Simulation summary

| compound | symmetry | system | functional | remark | result |
|---|---|---|---|---|---|
| HfAuAgZn | F-43m | - | SCAN | - | mean atomic volume 16.8 A^3/atom |
| AlNiRhTi | F-43m, #216 | - | MACE-MPA-0 (machine-learned potential) | without LO-TO splitting | ω$_{max}$(Γ) 280 cm-1 |
| BaP$_{3}$ | C2/m, #12 | (100) biaxial strain, ε = +2% | PBEsol | - | strain energy 5.014 meV per atom; average in-plane stress (tensile positive) 1.675 GPa |
| As4Se3SCl4 | Cm | - | HSE06+D3(BJ) | - | calculated band gap E$_{g}$ 1.56 eV |
| AlInAsSb | R3m | - | PET-OMAD-S (machine-learned potential) | - | average κ$_{L}$ at 300 K 14.71 W m-1 K-1; lattice thermal conductivity κ$_{⊥}$ (normal to c) at 300 K 15.62 W m-1 K-1; c-axis phonon thermal conductivity κ$_{ph}$ at T = 300 K 12.90 W m-1 K-1; orientation-averaged phonon thermal conductivity at 300 K for isotopically pure material 14.80 W m-1 K-1 |
| VAu$_{3}$Se$_{4}$ | P-43m, #215 | - | HSE06 | - | calculated band gap E$_{g}$ 1.25 eV |
| Ga$_{2}$SeS$_{2}$ | Cm, #8 | - | HSE06 | - | maximum zone-centre vibrational frequency of the computational cell 425.6 cm-1; E$_{mix}$ (ref. Ga$_{2}$S$_{3}$ and Ga$_{2}$Se$_{3}$, both Cm) 4.549 meV per atom |
| CoTa$_{4}$Si | I422, #97 | - | PET-OMat-S (machine-learned potential) | - | shear modulus (VRH average) 87.98 GPa; VRH-averaged elastic modulus E 231.3 GPa; stiffness matrix element C11 321.7 GPa; stiffness matrix element C12 147.9 GPa; stiffness matrix element C13 156.9 GPa; stiffness matrix element C33 306.8 GPa |
| Ga$_{2}$Al$_{2}$SiO$_{8}$ | C2/m, #12 | - | N12 | - | hole effective mass (harmonic mean over directions) 3.897 m₀ |
| InAl$_{3}$S$_{6}$ | Cm, #8 | (001) biaxial strain, ε = +1% | MACE-MPA-0 (machine-learned potential) | - | strain energy 1.134 meV per atom; average in-plane stress (tensile positive) 0.682 GPa |
| La2PdAl6 | P-3m1 | - | OFR2 | - | mean atomic volume 20.3 A^3/atom |
| Ga$_{3}$AlSe$_{8}$ | P1, #1 | - | r2SCAN+D4 | - | hole effective mass (harmonic mean over directions) 2.178 m₀ |